DFT results

Compound  Symmetry  Case  Method  Remark  Result
InAl₂P₂Sb  Cm, monoclinic  -1.2% uniaxial deformation along [100]  r2SCAN  without LO-TO splitting  highest-frequency Γ mode without LO–TO splitting 443 cm⁻¹
Sc₂InAlN₄  R3̄m, rhombohedral  +2% uniaxial deformation along [0001]  r2SCAN  -  elastic strain energy 5.386 meV atom⁻¹; uniaxial tensile stress (negative in compression) 8.211 GPa
BaCu₂P₂  P4/nmm, tetragonal  -  r2SCAN  -  lowest zone-center optical phonon frequency (negative if imaginary) 88.73 cm⁻¹
WHfS₃Se  P3m1, trigonal  -  rVV10  -  mean atomic volume 21.2 Å3/atom